Calculated properties

diamond cubic Si in Fd-3m, complex of a substitutional In atom and a Li interstitial (In_Si–Li_i), charge 0, C3v symmetry by PBEsol at r2SCAN's lattice → mean bond length d_Li–Si from the defect Li to its 3 nearest Si atoms (64-atom host supercell, 1×1×1 k-mesh) 2.482 Å
TaN in P-6m2, Ir migration by the vacancy mechanism, on Ta's site, paired with a vacancy of Ta by RPBE on r2SCAN geometries (remark: not checked against measurements; activation energies built on it missed their lab check) → Em in the (001) plane 3.93 eV, upper bound on the migration barrier for three-dimensional diffusion 4.55 eV, E_saddle,max (solute hops) − E_min (solute–vacancy pair) 3.42 eV
corundum (Al2O3), complex of Ge incorporated on the Al sublattice and N incorporated on the O sublattice (GeAl–NO), in its lowest form at each charge by r²SCAN (remark: the pair may not be bound; not checked against measurements) → lowest principal value of the elastic dipole tensor for q = -2, EF = E_VBM (positive = expansive) 7.9 eV, intermediate principal component of the defect elastic dipole in charge state -2, Fermi energy at the valence-band maximum, positive for a defect that expands the host 34.5 eV, largest principal elastic dipole component, q = -2, Fermi level referenced to and set at the VBM (positive sign for lattice dilation) 37.6 eV
interstitial H in amorphous In-Ge oxide (In:Ge = 5:1), 155-atom sample no. 2 by DD-PBE0 + transition-state theory with r2SCAN prefactors (remark: a learned potential made the glass; the activation energy is too high, to judge by measurements on In-Ga-Zn oxides; corrected for the glass's own relaxation) → Ea of defect diffusion in charge state +1, 100–400 °C 1.31 eV, log10 D0 (cm²/s), q = +1, 100–400 °C -2.0
CaMgSi2O6 with an amorphous structure, one N2 molecule by r2SCAN+rVV10 (remark: not checked against measurements; a learned potential made the glass; in some cells a lower path may be missing) → median activation energy of permeability for 5 model cells (peak of the lowest-barrier path across the glass, gas-phase reference) 1.92 eV, permeation barrier including zero-point energy, from the gas phase to the top of the easiest path through the glass (median over 5 cells) 1.99 eV, median diffusion barrier over 5 cells (highest point on the lowest-barrier path through the glass, relative to the lowest-energy site) 2.03 eV, diffusion barrier including zero-point energy, from the lowest-energy site to the top of the easiest path through the glass (median over 5 cells) 2.04 eV
bare Co(0001), O atom (bonded to C, and to Co of the surface; one of 2 alike) of intact adsorbed tricarbonyl(1,3-cyclohexadiene)ruthenium, coverage 1.19 per nm² by r2SCAN ΔSCF on r2SCAN+rVV10 geometries (remark: not checked against measurements) → core-level O 1s binding-energy shift (relative to O bonded to C in gaseous Ru(chd)(CO)3, after adding the adsorbate-free surface's work function) -3.36 eV, initial-state part of the O 1s shift (relative to O bonded to C in gaseous Ru(chd)(CO)3, after adding the adsorbate-free surface's work function) -0.23 eV, final-state (screening) part of the O 1s shift (relative to O bonded to C in gaseous Ru(chd)(CO)3, after adding the adsorbate-free surface's work function) -3.13 eV
tetragonal (P42/nmc) ZrO2 with Sr on 6.25% of the cation sites and W on 6.25% of the cation sites, stress-free, one quasi-random Zr28Sr2W2O64 cell by HSE06 (remark: not checked against measurements; the tetragonal cell is distorted, and is tetragonal only on average) → direction-averaged optical permittivity 4.64
monoclinic ZrO2 in P21/c, complex of N incorporated on the O sublattice and N incorporated on the O sublattice (NO–NO), charge -1, spin 1/2, on the O site with 4 Zr at a mean 2.21 Å and the O site with 4 Zr at a mean 2.21 Å, about Ci symmetry, nucleus: Zr with 6 O at 2.05 to 2.30 Å and 1 N at 2.18 Å, 2.18 Å from the atom with the most spin, mean of 2 alike by PBEsol on HSE06 geometries (remark: this charge is never the stable one; the isotropic part is numerically unsure by about 3 MHz; the isotropic part lacks core polarization) → isotropic hyperfine parameter a for zirconium-91 -10.7 MHz